Calculated properties

* aqueous [Sb(HO2)3(OH)3]⁻, octahedral, singlet, ligand bound by 3 O, protonated at O ×3; ligand, in any protonation state: peroxide: ωB97M-V/SMD//B3LYP-D4 with no outer waters lowest Wiberg bond order from Sb to the ligand's O 0.51, highest Wiberg bond order from Sb to the ligand's O 0.53, lowest Sb–OH Wiberg bond index 0.54, max Wiberg BO for Sb–hydroxo bonds 0.62